DFT results

1. monoclinic In₂AlGaS₂TeSe [Pm, no. 6]: HSE06 hybrid DFT (remark: doubtful: it includes the strain energy of another functional's geometry) energy of mixing from In2Ga2S2TeSe and In2Al2S2TeSe in the Pm structure -8.984 meV/atom